Q: What does vdW-DF-C09 give for ordered Sc0.5Ga0.5N(11-20) surface (space group P3m1, #156) (8.5 Å slab)?
A: The calculated energy band gap is 1.78 eV.

Q: What does LDA give for the (110) surface of K2MgMnF6 (potassium magnesium manganese fluoride) (space group C2/m, #12) (6.2 Å slab)?
A: The calculated energy band gap is 2.12 eV.